Relaxed structures from a DFT study of these cases:
- a 2-atom Al cluster on bare RuO2(110)
- a single Al adatom on bare RuO2(110)
- a 3-atom Al cluster on bare RuO2(110)
- a 4-atom Al cluster on bare RuO2(110)
- a 5-atom Al cluster on bare RuO2(110)
- a 6-atom Al cluster on bare RuO2(110)

They can include metastable forms and reference structures, such as a clean host or a free molecule. Learned potentials proposed many of the starting structures, and made any amorphous part.

A slab (Al4O72Ru36, net moment 3.6 μB), relaxed in PBEsol with the first 36 atoms held:
112
Lattice="11.253 0 0 -4.1649 10.4539 0 0 0 27.3" pbc="T T F"
O 0 0 2
O 8.684 1.742 2
O 6.114 3.484 2
O 3.544 5.227 2
O 0.975 6.969 2
O -1.595 8.711 2
O 2.367 0.725 3.229
Ru 4.342 0.871 3.229
Ru 9.968 0.871 3.229
O 6.316 1.017 3.229
O -0.202 2.467 3.229
Ru 1.772 2.613 3.229
Ru 7.399 2.613 3.229
O 3.747 2.759 3.229
O 8.481 4.21 3.229
Ru -0.797 4.356 3.229
Ru 4.829 4.356 3.229
O 1.177 4.502 3.229
O 5.912 5.952 3.229
Ru 2.259 6.098 3.229
Ru 7.886 6.098 3.229
O -1.393 6.244 3.229
O 3.342 7.694 3.229
Ru -0.31 7.84 3.229
Ru 5.316 7.84 3.229
O 7.291 7.986 3.229
O 0.772 9.437 3.229
Ru -2.88 9.582 3.229
Ru 2.747 9.582 3.229
O 4.721 9.728 3.229
O 0 0 4.457
O 8.684 1.742 4.457
O 6.114 3.484 4.457
O 3.544 5.227 4.457
O 0.975 6.969 4.457
O -1.595 8.711 4.457
O 4.355 0.862 5.114
O 1.782 2.601 5.103
O -0.795 4.361 5.1
O 7.883 6.122 5.105
O 5.317 7.864 5.113
O 2.754 9.598 5.118
Ru 5.637 0.007 6.339
Ru 3.062 1.727 6.325
Ru 0.498 3.48 6.303
Ru -2.078 5.238 6.301
O 5.527 5.377 6.346
Ru 6.6 6.988 6.316
Ru 4.031 8.725 6.341
Ru 0.003 0.009 6.398
O 1.972 0.135 6.373
O 6.713 1.622 6.409
Ru 8.684 1.761 6.406
O -0.596 1.886 6.365
O 4.151 3.346 6.388
Ru 6.115 3.501 6.417
O 8.085 3.637 6.374
O 1.589 5.091 6.367
Ru 3.559 5.225 6.37
O -0.975 6.836 6.383
Ru 0.994 6.976 6.375
O 2.959 7.113 6.353
O 7.701 8.582 6.394
Ru -1.577 8.716 6.405
O 0.387 8.86 6.356
O 5.118 10.336 6.399
O 4.334 0.852 7.545
O 1.782 2.605 7.503
O -0.787 4.357 7.473
O 7.878 6.118 7.522
O 5.316 7.865 7.552
O 2.755 9.589 7.586
O 0.015 0.017 8.329
O 8.689 1.82 8.344
O 3.643 5.296 8.276
O 1.063 7.085 8.296
O 6.125 3.571 8.397
O -1.509 8.735 8.358
O 1.225 4.62 9.326
Ru 1.844 2.717 9.434
Ru -0.829 4.527 9.382
Ru 7.832 6.198 9.397
O -1.46 6.32 9.44
Ru 5.342 7.929 9.433
O 2.443 0.777 9.541
Ru 9.972 0.913 9.531
Ru 4.496 1.01 9.458
O -0.177 2.568 9.482
O 3.781 2.795 9.539
O 8.493 4.37 9.546
Ru 2.41 6.238 9.456
Ru -2.849 9.585 9.526
Ru 2.796 9.695 9.475
O 4.73 9.801 9.529
Ru 7.455 2.757 9.648
Ru -0.264 7.755 9.556
O 3.413 7.831 9.604
O 7.295 8.065 9.555
O 6.407 1.113 9.672
Ru 4.809 4.413 9.653
O 5.883 6.062 9.68
O 0.869 9.412 10.097
O 6.131 3.579 10.711
O 0.975 6.641 10.839
O 0.144 0.251 10.854
O 8.953 2.05 10.943
O 3.186 5.093 10.926
O -1.542 8.64 10.861
Al -0.757 2.921 11.225
Al 1.323 4.851 11.16
Al 1.649 1.115 11.331
Al -0.452 9.944 11.295

A slab (Al4O72Ru36, net moment 2.5 μB), relaxed in PBEsol with the first 36 atoms held:
112
Lattice="11.253 0 0 -4.1649 10.4539 0 0 0 27.3" pbc="T T F"
O 0 0 2
O 8.684 1.742 2
O 6.114 3.484 2
O 3.544 5.227 2
O 0.975 6.969 2
O -1.595 8.711 2
O 2.367 0.725 3.229
Ru 4.342 0.871 3.229
Ru 9.968 0.871 3.229
O 6.316 1.017 3.229
O -0.202 2.467 3.229
Ru 1.772 2.613 3.229
Ru 7.399 2.613 3.229
O 3.747 2.759 3.229
O 8.481 4.21 3.229
Ru -0.797 4.356 3.229
Ru 4.829 4.356 3.229
O 1.177 4.502 3.229
O 5.912 5.952 3.229
Ru 2.259 6.098 3.229
Ru 7.886 6.098 3.229
O -1.393 6.244 3.229
O 3.342 7.694 3.229
Ru -0.31 7.84 3.229
Ru 5.316 7.84 3.229
O 7.291 7.986 3.229
O 0.772 9.437 3.229
Ru -2.88 9.582 3.229
Ru 2.747 9.582 3.229
O 4.721 9.728 3.229
O 0 0 4.457
O 8.684 1.742 4.457
O 6.114 3.484 4.457
O 3.544 5.227 4.457
O 0.975 6.969 4.457
O -1.595 8.711 4.457
O 4.347 0.898 5.11
O 1.774 2.638 5.119
O -0.793 4.359 5.126
O 7.899 6.092 5.118
O 5.327 7.848 5.108
O 2.758 9.601 5.107
Ru 5.632 0.018 6.315
O 1.981 0.158 6.329
Ru 3.057 1.766 6.325
Ru 6.611 6.962 6.321
O 2.949 7.127 6.345
Ru 4.044 8.727 6.312
O 0.377 8.87 6.339
Ru 0.024 0.005 6.397
O 6.726 1.619 6.385
Ru 8.698 1.751 6.393
O -0.587 1.884 6.378
O 4.146 3.369 6.399
Ru 0.48 3.497 6.358
Ru 6.121 3.496 6.398
O 8.092 3.624 6.372
O 1.568 5.11 6.4
Ru -2.071 5.218 6.357
Ru 3.541 5.248 6.401
O 5.514 5.373 6.372
O -0.992 6.838 6.393
Ru 0.976 6.988 6.379
O 7.699 8.572 6.366
Ru -1.596 8.726 6.358
O 5.141 10.326 6.393
O 4.354 0.894 7.532
O 7.879 6.08 7.548
O 5.329 7.86 7.527
O 2.754 9.607 7.524
O 1.772 2.623 7.573
O -0.797 4.344 7.596
O 0.128 0.018 8.345
O 8.754 1.766 8.322
O 6.145 3.547 8.324
O 3.541 5.315 8.349
O 1.039 7.05 8.292
O -1.569 8.823 8.251
Ru 4.4 0.982 9.404
Ru 1.869 2.689 9.449
Ru 5.331 7.914 9.402
Ru -0.225 8.053 9.423
Ru 2.787 9.66 9.4
Ru 10.034 0.81 9.525
O 6.364 1.073 9.489
Ru 7.424 2.626 9.513
O 3.799 2.847 9.521
O 5.94 6.069 9.545
Ru 7.908 6.26 9.467
O 0.851 9.592 9.52
O 4.735 9.757 9.474
O 8.498 4.297 9.591
Ru -0.72 4.518 9.584
O 1.217 4.547 9.601
Ru 4.85 4.471 9.57
Ru 2.27 6.176 9.602
O -1.342 6.404 9.56
O 3.373 7.797 9.589
O 7.293 8.071 9.559
Ru -2.774 9.616 9.635
O 2.47 0.808 9.655
O -0.114 2.514 9.873
O 3.57 5.319 10.664
O -4.114 10.446 10.668
O 8.776 1.748 10.845
O 0.846 7.057 10.829
O 6.177 3.641 10.859
O -1.507 8.575 10.945
Al 10.054 2.845 11.34
Al 7.607 4.561 11.312
Al -0.877 6.915 11.442
Al -1.532 4.906 12.771

A slab (Al4O72Ru36, net moment 3.3 μB), relaxed in PBEsol with the first 36 atoms held:
112
Lattice="11.253 0 0 -4.1649 10.4539 0 0 0 27.3" pbc="T T F"
O 0 0 2
O 8.684 1.742 2
O 6.114 3.484 2
O 3.544 5.227 2
O 0.975 6.969 2
O -1.595 8.711 2
O 2.367 0.725 3.229
Ru 4.342 0.871 3.229
Ru 9.968 0.871 3.229
O 6.316 1.017 3.229
O -0.202 2.467 3.229
Ru 1.772 2.613 3.229
Ru 7.399 2.613 3.229
O 3.747 2.759 3.229
O 8.481 4.21 3.229
Ru -0.797 4.356 3.229
Ru 4.829 4.356 3.229
O 1.177 4.502 3.229
O 5.912 5.952 3.229
Ru 2.259 6.098 3.229
Ru 7.886 6.098 3.229
O -1.393 6.244 3.229
O 3.342 7.694 3.229
Ru -0.31 7.84 3.229
Ru 5.316 7.84 3.229
O 7.291 7.986 3.229
O 0.772 9.437 3.229
Ru -2.88 9.582 3.229
Ru 2.747 9.582 3.229
O 4.721 9.728 3.229
O 0 0 4.457
O 8.684 1.742 4.457
O 6.114 3.484 4.457
O 3.544 5.227 4.457
O 0.975 6.969 4.457
O -1.595 8.711 4.457
O 4.351 0.875 5.108
O 1.776 2.626 5.108
O -0.799 4.372 5.111
O 7.88 6.108 5.12
O 5.32 7.835 5.125
O 2.761 9.579 5.118
O 1.975 0.142 6.343
Ru 3.063 1.748 6.314
O -0.604 1.892 6.342
Ru 0.485 3.496 6.314
Ru 9.163 5.238 6.33
Ru 1.473 10.45 6.318
Ru 0.001 0.007 6.355
O 6.719 1.603 6.369
Ru 8.681 1.748 6.378
O 4.15 3.353 6.39
Ru 6.12 3.485 6.402
O 8.083 3.63 6.363
O 1.576 5.098 6.388
Ru 3.547 5.233 6.402
O 5.514 5.364 6.393
O -0.997 6.839 6.381
Ru 0.974 6.976 6.409
Ru 6.591 6.975 6.363
O 2.947 7.107 6.394
O 7.686 8.581 6.38
Ru -1.593 8.716 6.379
Ru 4.052 8.7 6.355
O 0.378 8.854 6.367
O 5.125 10.317 6.376
O 4.34 0.875 7.526
O 1.766 2.61 7.521
O -0.801 4.362 7.536
O 2.758 9.585 7.547
O 7.877 6.095 7.574
O 5.335 7.818 7.6
O 0.024 0.073 8.252
O 8.675 1.78 8.296
O 3.555 5.246 8.33
O -1.589 8.72 8.301
O 6.16 3.46 8.359
O 0.95 7.007 8.365
Ru 4.331 0.871 9.403
Ru 10.012 0.971 9.425
Ru 1.77 2.647 9.399
Ru -0.793 4.38 9.411
Ru 2.66 9.6 9.42
Ru -2.847 9.669 9.42
O 2.375 0.787 9.494
O -0.17 2.53 9.519
O 3.713 2.718 9.487
Ru 4.8 4.253 9.55
O 1.173 4.506 9.544
Ru 7.901 6.067 9.457
O -1.428 6.23 9.544
O 6.283 1.007 9.574
Ru 7.413 2.587 9.633
O 8.515 4.204 9.611
Ru 2.237 6.125 9.598
Ru -0.358 7.836 9.623
O 3.314 7.758 9.605
Ru 5.264 7.902 9.61
O 0.72 9.454 9.598
O 7.295 7.996 9.689
O 4.676 9.786 9.654
O 5.908 5.939 9.838
O 6.089 3.429 10.684
O 0.927 6.954 10.674
O 8.712 1.538 10.94
O 3.537 5.205 10.913
O -1.776 8.692 10.905
O 6.973 10.328 10.949
Al 4.897 6.183 11.414
Al 7.759 8.616 11.501
Al 5.126 10.343 11.475
Al 5.583 8.157 12.728

A slab (Al4O72Ru36, net moment 3.6 μB), relaxed in PBEsol with the first 36 atoms held:
112
Lattice="11.253 0 0 -4.1649 10.4539 0 0 0 27.3" pbc="T T F"
O 0 0 2
O 8.684 1.742 2
O 6.114 3.484 2
O 3.544 5.227 2
O 0.975 6.969 2
O -1.595 8.711 2
O 2.367 0.725 3.229
Ru 4.342 0.871 3.229
Ru 9.968 0.871 3.229
O 6.316 1.017 3.229
O -0.202 2.467 3.229
Ru 1.772 2.613 3.229
Ru 7.399 2.613 3.229
O 3.747 2.759 3.229
O 8.481 4.21 3.229
Ru -0.797 4.356 3.229
Ru 4.829 4.356 3.229
O 1.177 4.502 3.229
O 5.912 5.952 3.229
Ru 2.259 6.098 3.229
Ru 7.886 6.098 3.229
O -1.393 6.244 3.229
O 3.342 7.694 3.229
Ru -0.31 7.84 3.229
Ru 5.316 7.84 3.229
O 7.291 7.986 3.229
O 0.772 9.437 3.229
Ru -2.88 9.582 3.229
Ru 2.747 9.582 3.229
O 4.721 9.728 3.229
O 0 0 4.457
O 8.684 1.742 4.457
O 6.114 3.484 4.457
O 3.544 5.227 4.457
O 0.975 6.969 4.457
O -1.595 8.711 4.457
O 4.354 0.894 5.113
O 1.778 2.638 5.118
O -0.783 4.377 5.123
O 7.907 6.112 5.118
O 5.333 7.859 5.113
O 2.76 9.601 5.11
Ru 0.01 0.035 6.338
Ru 5.635 0.015 6.322
O 1.988 0.162 6.344
Ru 3.067 1.767 6.333
O -0.585 1.907 6.34
Ru 0.498 3.509 6.348
Ru 6.143 3.507 6.338
O 8.102 3.647 6.34
Ru -2.063 5.246 6.348
O 5.529 5.391 6.344
Ru 6.621 6.987 6.333
Ru 4.043 8.724 6.322
O 6.736 1.625 6.383
Ru 8.702 1.768 6.381
O 4.161 3.376 6.395
O 1.589 5.114 6.413
Ru 3.563 5.259 6.412
O -0.976 6.853 6.413
Ru 0.991 6.994 6.42
O 2.952 7.134 6.359
O 7.711 8.599 6.395
Ru -1.571 8.74 6.411
O 0.396 8.867 6.358
O 5.131 10.343 6.383
O 4.33 0.864 7.534
O 5.315 7.827 7.534
O 2.754 9.593 7.533
O 1.763 2.602 7.567
O -0.804 4.347 7.589
O 7.879 6.085 7.567
O 0.089 0.066 8.247
O 6.143 3.592 8.247
O 8.801 1.916 8.326
O 3.552 5.394 8.34
O -1.442 8.78 8.34
O 1.039 7.064 8.409
Ru 9.997 0.835 9.425
Ru 4.397 0.94 9.419
O 6.336 1.071 9.413
Ru 7.355 2.627 9.425
Ru 1.819 2.758 9.439
O 3.748 2.779 9.413
Ru 4.867 4.268 9.404
Ru 8.003 6.195 9.439
Ru 5.36 7.917 9.419
O 7.309 7.995 9.413
Ru -2.975 9.585 9.404
Ru 2.803 9.666 9.426
O 4.764 9.767 9.412
Ru -0.688 4.517 9.457
O 1.251 4.607 9.53
O -1.322 6.352 9.53
Ru 2.344 6.219 9.664
O 3.423 7.82 9.651
Ru -0.229 7.963 9.664
O 0.859 9.558 9.65
O 2.377 0.838 9.864
O 6.013 6.003 9.865
O -0.149 2.578 9.971
O 8.564 4.3 9.972
O 1.05 7.08 10.734
O 3.794 5.302 10.996
O -1.617 8.971 10.996
Al 1.798 0.068 11.436
Al 5.512 5.179 11.436
Al -0.577 1.861 11.622
Al 8.056 3.637 11.622
O 9.436 2.851 12.314
O 0.841 1.146 12.369
O 6.867 4.689 12.369

A slab (Al4O72Ru36, net moment 9.2 μB), relaxed in r2SCAN+rVV10 with the first 36 atoms held:
112
Lattice="11.253 0 0 -4.1649 10.4539 0 0 0 27.3" pbc="T T F"
O 0 0 2
O 8.684 1.742 2
O 6.114 3.484 2
O 3.544 5.227 2
O 0.975 6.969 2
O -1.595 8.711 2
O 2.367 0.725 3.229
Ru 4.342 0.871 3.229
Ru 9.968 0.871 3.229
O 6.316 1.017 3.229
O -0.202 2.467 3.229
Ru 1.772 2.613 3.229
Ru 7.399 2.613 3.229
O 3.747 2.759 3.229
O 8.481 4.21 3.229
Ru -0.797 4.356 3.229
Ru 4.829 4.356 3.229
O 1.177 4.502 3.229
O 5.912 5.952 3.229
Ru 2.259 6.098 3.229
Ru 7.886 6.098 3.229
O -1.393 6.244 3.229
O 3.342 7.694 3.229
Ru -0.31 7.84 3.229
Ru 5.316 7.84 3.229
O 7.291 7.986 3.229
O 0.772 9.437 3.229
Ru -2.88 9.582 3.229
Ru 2.747 9.582 3.229
O 4.721 9.728 3.229
O 0 0 4.457
O 8.684 1.742 4.457
O 6.114 3.484 4.457
O 3.544 5.227 4.457
O 0.975 6.969 4.457
O -1.595 8.711 4.457
O 4.362 0.875 5.113
O 1.792 2.605 5.102
O -0.795 4.358 5.098
O 7.884 6.118 5.103
O 5.319 7.868 5.109
O 2.755 9.608 5.113
Ru 3.065 1.73 6.349
Ru 0.502 3.481 6.32
Ru -2.075 5.235 6.317
Ru 6.604 6.988 6.329
Ru 0.009 0.009 6.405
Ru 5.635 0.016 6.358
O 1.98 0.144 6.377
O 6.71 1.619 6.435
Ru 8.691 1.761 6.429
O -0.586 1.893 6.369
O 4.144 3.344 6.412
Ru 6.116 3.506 6.435
O 8.089 3.646 6.387
O 1.582 5.088 6.374
Ru 3.556 5.234 6.393
O 5.529 5.388 6.359
O -0.983 6.829 6.385
Ru 0.989 6.983 6.379
O 2.963 7.13 6.358
O 7.7 8.575 6.405
Ru -1.575 8.719 6.414
Ru 4.031 8.732 6.354
O 0.394 8.871 6.354
O 5.116 10.326 6.41
O 1.787 2.61 7.54
O -0.791 4.344 7.501
O 4.33 0.832 7.597
O 7.875 6.12 7.556
O 5.317 7.867 7.588
O 2.75 9.599 7.628
O 0.019 0.019 8.341
O 3.628 5.328 8.305
O 1.056 7.088 8.291
O 8.706 1.804 8.367
O 6.12 3.579 8.428
O -1.506 8.743 8.366
Ru -0.84 4.54 9.402
O 1.205 4.643 9.375
Ru 7.826 6.195 9.423
Ru 5.339 7.923 9.448
Ru 4.475 1.031 9.51
O -0.184 2.578 9.532
Ru 1.827 2.738 9.466
O -1.456 6.334 9.466
Ru 2.384 6.255 9.492
Ru 2.798 9.708 9.5
O 2.427 0.776 9.607
Ru 9.991 0.912 9.565
O 3.77 2.824 9.569
O 8.473 4.367 9.574
Ru -0.262 7.766 9.583
O 7.29 8.069 9.619
Ru -2.852 9.58 9.554
O 4.745 9.809 9.617
O 6.398 1.129 9.694
Ru 7.447 2.759 9.684
Ru 4.81 4.418 9.696
O 5.874 6.058 9.729
O 3.405 7.828 9.677
O 0.866 9.418 10.106
O 6.128 3.589 10.794
O 0.189 0.275 10.928
O 0.955 6.636 10.914
O -1.527 8.674 10.919
O 8.971 2.051 10.99
O 3.163 5.095 10.967
Al 1.325 4.869 11.207
Al 1.697 1.13 11.349
Al -0.778 2.958 11.251
Al -0.399 9.927 11.347

A slab (Al4O72Ru36, net moment 4.9 μB), relaxed in RPBE with the first 36 atoms held:
112
Lattice="11.253 0 0 -4.1649 10.4539 0 0 0 27.3" pbc="T T F"
O 0 0 2
O 8.684 1.742 2
O 6.114 3.484 2
O 3.544 5.227 2
O 0.975 6.969 2
O -1.595 8.711 2
O 2.367 0.725 3.229
Ru 4.342 0.871 3.229
Ru 9.968 0.871 3.229
O 6.316 1.017 3.229
O -0.202 2.467 3.229
Ru 1.772 2.613 3.229
Ru 7.399 2.613 3.229
O 3.747 2.759 3.229
O 8.481 4.21 3.229
Ru -0.797 4.356 3.229
Ru 4.829 4.356 3.229
O 1.177 4.502 3.229
O 5.912 5.952 3.229
Ru 2.259 6.098 3.229
Ru 7.886 6.098 3.229
O -1.393 6.244 3.229
O 3.342 7.694 3.229
Ru -0.31 7.84 3.229
Ru 5.316 7.84 3.229
O 7.291 7.986 3.229
O 0.772 9.437 3.229
Ru -2.88 9.582 3.229
Ru 2.747 9.582 3.229
O 4.721 9.728 3.229
O 0 0 4.457
O 8.684 1.742 4.457
O 6.114 3.484 4.457
O 3.544 5.227 4.457
O 0.975 6.969 4.457
O -1.595 8.711 4.457
O 1.781 2.602 5.14
O -0.797 4.359 5.139
O 7.883 6.121 5.143
O 4.355 0.862 5.152
O 5.316 7.862 5.152
O 2.752 9.594 5.157
Ru 5.634 0.004 6.417
O 1.973 0.137 6.442
Ru 3.06 1.729 6.405
O -0.596 1.887 6.431
Ru 0.496 3.477 6.384
O 8.084 3.638 6.444
O 1.584 5.085 6.434
Ru -2.08 5.234 6.38
Ru 3.558 5.225 6.437
O 5.526 5.377 6.417
Ru 0.99 6.973 6.445
Ru 6.596 6.985 6.392
O 2.958 7.114 6.421
Ru 4.026 8.723 6.423
O 0.387 8.859 6.426
Ru 0.001 0.006 6.468
O 6.711 1.615 6.477
Ru 8.682 1.757 6.475
O 4.149 3.341 6.456
Ru 6.114 3.497 6.491
O -0.983 6.832 6.453
O 7.697 8.577 6.465
Ru -1.58 8.714 6.476
O 5.114 10.328 6.468
O 1.776 2.594 7.624
O -0.788 4.351 7.596
O 7.867 6.112 7.643
O 4.335 0.855 7.668
O 5.306 7.858 7.679
O 2.746 9.584 7.717
O 0.005 0.011 8.445
O 3.621 5.283 8.39
O 1.065 7.072 8.412
O 8.692 1.801 8.457
O 6.125 3.553 8.527
O -1.512 8.742 8.48
Ru -0.826 4.503 9.545
O 1.222 4.579 9.535
Ru 7.823 6.188 9.548
Ru 4.507 0.936 9.613
Ru 1.851 2.671 9.601
Ru 2.39 6.197 9.633
O -1.449 6.313 9.573
Ru 5.318 7.907 9.591
Ru 2.756 9.673 9.644
O 2.446 0.733 9.736
Ru 9.954 0.896 9.698
O -0.184 2.542 9.675
O 3.79 2.741 9.705
O 8.492 4.356 9.716
Ru -0.263 7.754 9.729
O 7.276 8.059 9.72
Ru -2.861 9.572 9.691
O 4.701 9.784 9.708
Ru 7.46 2.74 9.827
Ru 4.793 4.383 9.823
O 3.382 7.803 9.79
O 6.416 1.095 9.875
O 5.866 6.043 9.881
O 0.861 9.41 10.462
O 6.124 3.565 10.91
O 0.126 0.247 11.125
O 0.964 6.611 11.096
O -1.581 8.577 11.101
O 8.959 2.026 11.202
O 3.175 5.067 11.184
Al 1.322 4.83 11.408
Al -0.733 2.886 11.457
Al 1.648 1.101 11.583
Al -0.511 9.871 11.628

A slab (Al4O72Ru36, net moment 8.7 μB), relaxed in r2SCAN+rVV10 with the first 36 atoms held:
112
Lattice="11.253 0 0 -4.1649 10.4539 0 0 0 27.3" pbc="T T F"
O 0 0 2
O 8.684 1.742 2
O 6.114 3.484 2
O 3.544 5.227 2
O 0.975 6.969 2
O -1.595 8.711 2
O 2.367 0.725 3.229
Ru 4.342 0.871 3.229
Ru 9.968 0.871 3.229
O 6.316 1.017 3.229
O -0.202 2.467 3.229
Ru 1.772 2.613 3.229
Ru 7.399 2.613 3.229
O 3.747 2.759 3.229
O 8.481 4.21 3.229
Ru -0.797 4.356 3.229
Ru 4.829 4.356 3.229
O 1.177 4.502 3.229
O 5.912 5.952 3.229
Ru 2.259 6.098 3.229
Ru 7.886 6.098 3.229
O -1.393 6.244 3.229
O 3.342 7.694 3.229
Ru -0.31 7.84 3.229
Ru 5.316 7.84 3.229
O 7.291 7.986 3.229
O 0.772 9.437 3.229
Ru -2.88 9.582 3.229
Ru 2.747 9.582 3.229
O 4.721 9.728 3.229
O 0 0 4.457
O 8.684 1.742 4.457
O 6.114 3.484 4.457
O 3.544 5.227 4.457
O 0.975 6.969 4.457
O -1.595 8.711 4.457
O 4.346 0.899 5.104
O 1.77 2.638 5.112
O -0.794 4.361 5.12
O 7.898 6.088 5.117
O 5.331 7.839 5.107
O 2.758 9.596 5.101
Ru 5.631 0.015 6.324
O 1.987 0.163 6.341
Ru 3.055 1.767 6.334
Ru 6.617 6.956 6.344
Ru 4.048 8.724 6.326
Ru 0.025 0.003 6.409
O 6.718 1.607 6.387
Ru 8.695 1.75 6.406
O -0.582 1.888 6.39
O 4.137 3.361 6.41
Ru 0.473 3.497 6.37
Ru 6.12 3.495 6.415
O 8.095 3.63 6.378
O 1.563 5.096 6.399
Ru -2.071 5.214 6.376
Ru 3.539 5.248 6.418
O 5.516 5.38 6.393
O -0.999 6.829 6.401
Ru 0.978 6.983 6.386
O 2.955 7.134 6.355
O 7.693 8.562 6.379
Ru -1.595 8.724 6.38
O 0.383 8.874 6.352
O 5.136 10.314 6.401
O 4.35 0.898 7.56
O 1.763 2.622 7.607
O -0.792 4.335 7.631
O 7.886 6.061 7.595
O 5.327 7.857 7.564
O 2.754 9.604 7.555
O 8.726 1.772 8.331
O 6.138 3.522 8.343
O 1.014 7.04 8.294
O -1.589 8.807 8.284
O 0.118 0.022 8.37
O 3.517 5.309 8.381
Ru 4.358 0.967 9.415
Ru 5.307 7.906 9.428
Ru -0.23 8.023 9.444
Ru 2.765 9.645 9.414
Ru 7.4 2.598 9.537
Ru 1.829 2.688 9.469
Ru 7.867 6.263 9.508
O 0.819 9.57 9.53
O 4.714 9.761 9.523
Ru 10.016 0.797 9.558
O 6.328 1.06 9.565
O 3.767 2.841 9.582
Ru -0.759 4.501 9.614
Ru 4.824 4.454 9.612
O 1.18 4.561 9.64
O 5.905 6.052 9.581
O 3.34 7.784 9.643
O 7.266 8.076 9.608
O 2.442 0.794 9.703
O 8.471 4.279 9.703
Ru 2.247 6.171 9.665
O -1.372 6.395 9.673
Ru -2.808 9.616 9.697
O -0.144 2.487 9.931
O 3.54 5.317 10.743
O -4.13 10.425 10.776
O 8.767 1.76 10.897
O 6.174 3.618 10.91
O 0.847 7.069 10.904
O -1.504 8.589 10.984
Al 10.056 2.817 11.396
Al 7.563 4.571 11.357
Al -0.86 6.964 11.512
Al -1.558 4.923 12.789

A slab (Al4O72Ru36, net moment 5.8 μB), relaxed in RPBE with the first 36 atoms held:
112
Lattice="11.253 0 0 -4.1649 10.4539 0 0 0 27.3" pbc="T T F"
O 0 0 2
O 8.684 1.742 2
O 6.114 3.484 2
O 3.544 5.227 2
O 0.975 6.969 2
O -1.595 8.711 2
O 2.367 0.725 3.229
Ru 4.342 0.871 3.229
Ru 9.968 0.871 3.229
O 6.316 1.017 3.229
O -0.202 2.467 3.229
Ru 1.772 2.613 3.229
Ru 7.399 2.613 3.229
O 3.747 2.759 3.229
O 8.481 4.21 3.229
Ru -0.797 4.356 3.229
Ru 4.829 4.356 3.229
O 1.177 4.502 3.229
O 5.912 5.952 3.229
Ru 2.259 6.098 3.229
Ru 7.886 6.098 3.229
O -1.393 6.244 3.229
O 3.342 7.694 3.229
Ru -0.31 7.84 3.229
Ru 5.316 7.84 3.229
O 7.291 7.986 3.229
O 0.772 9.437 3.229
Ru -2.88 9.582 3.229
Ru 2.747 9.582 3.229
O 4.721 9.728 3.229
O 0 0 4.457
O 8.684 1.742 4.457
O 6.114 3.484 4.457
O 3.544 5.227 4.457
O 0.975 6.969 4.457
O -1.595 8.711 4.457
O 4.345 0.898 5.148
O 5.325 7.844 5.146
O 2.757 9.6 5.145
O 1.772 2.636 5.159
O -0.794 4.354 5.164
O 7.897 6.089 5.158
Ru 5.628 0.014 6.391
O 1.981 0.157 6.394
Ru 3.053 1.763 6.402
O -0.586 1.883 6.449
Ru 0.474 3.497 6.446
O 8.092 3.624 6.441
Ru -2.068 5.212 6.439
O 5.513 5.372 6.443
Ru 0.974 6.985 6.446
Ru 6.61 6.957 6.399
O 2.946 7.126 6.417
O 7.692 8.566 6.43
Ru -1.598 8.723 6.418
Ru 4.042 8.723 6.388
O 0.377 8.869 6.402
Ru 0.022 0.002 6.467
O 6.722 1.611 6.457
Ru 8.697 1.748 6.468
O 4.141 3.362 6.469
Ru 6.119 3.493 6.47
O 1.564 5.103 6.469
Ru 3.538 5.244 6.472
O -0.996 6.831 6.452
O 5.137 10.319 6.465
O 5.322 7.851 7.647
O 2.746 9.598 7.644
O 4.345 0.885 7.654
O 1.759 2.611 7.705
O -0.798 4.334 7.725
O 7.879 6.073 7.67
O 8.754 1.772 8.446
O 6.144 3.533 8.439
O 1.005 7.042 8.406
O -1.574 8.797 8.354
O 0.124 0.019 8.468
O 3.528 5.301 8.471
Ru 4.38 0.959 9.555
Ru 1.848 2.669 9.613
Ru 7.893 6.232 9.627
Ru 5.316 7.9 9.552
Ru -0.269 8.021 9.6
Ru 2.77 9.643 9.551
O 4.726 9.757 9.625
Ru 10.034 0.801 9.698
O 6.351 1.058 9.651
Ru 7.41 2.613 9.68
O 3.784 2.829 9.69
Ru 4.836 4.45 9.744
O 5.922 6.046 9.714
O 7.279 8.045 9.716
O 0.828 9.561 9.696
O 8.477 4.273 9.81
Ru -0.745 4.49 9.789
O 1.196 4.529 9.776
Ru 2.244 6.162 9.769
O -1.366 6.376 9.752
O 3.356 7.78 9.77
Ru -2.778 9.58 9.812
O 2.455 0.783 9.854
O -0.123 2.49 10.155
O 3.547 5.304 10.861
O -4.12 10.398 10.88
O 8.76 1.726 11.089
O 6.16 3.613 11.103
O 0.834 7.059 11.065
O -1.512 8.555 11.212
Al 10.032 2.829 11.632
Al 7.589 4.544 11.58
Al -0.869 6.903 11.72
Al -1.554 4.898 13.112
